Simulation summary

crystal, system, functional, remark, A_iso(²⁹Si) [MHz], ²⁹Si anisotropic hyperfine parameter b (with A∥ = a + 2b) [MHz]
c-silicon, "substitutional Ag (Ag_{Si}), charge -2, spin 1/2, about C1 symmetry, nucleus: Si with 4 Si at 2.36 to 2.37 Å, 7.64 Å from the atom with the most spin", r2SCAN on HSE06 geometries, the isotropic part lacks core polarization, -34.1, -3.39